Simulation summary

D022 HfAl3 (space group I4/mmm) by DFT (LDA) → electronic DOS in a window of about ±0.2 eV centered on the Fermi energy 0.311 states/eV per atom, average Fermi velocity 6.492 10⁵ m/s
δ-HfN, pressure: 4.5 GPa by PBE+SOC → electronic DOS in a window of about ±0.2 eV centered on the Fermi energy 0.296 states/eV per atom, average Fermi velocity 10.88 10⁵ m/s
AuPd2AgSn2 (space group P-3m1) by PET-MAD-S 1.6 (machine-learned potential) → volume per atom 18.2 Å3/atom
alpha-GeTe (space group R3m) by DFT-PBE → electron effective mass m* 0.11 m₀